Computed values

compound  system  method  remark  initial-state In 1s core-level binding energy shift relative to the In average in the defect-free film [eV]  initial-state indium 1s core-electron binding energy minus that of the same atom without the defect [eV]
a-InGaZnO4 (low density, 5.53 g/cc)  In atom (bonded to 6 O; 3.55 Å from the defect) at interstitial H (charge -1; as a hydroxyl; nearest metals Zn at 2.5 Å, Zn at 2.5 Å, In at 2.6 Å, Ga at 2.7 Å and Ga at 2.9 Å)  DFT-r2SCAN  not checked against measurements; a learned potential made the glass; metals trap two of the electrons, and in HSE06 such forms are almost never as stable as charge +1; without the cell's charged background, about 0.2 eV higher per unit of positive charge; with the core hole its sign may differ  -0.35  -0.13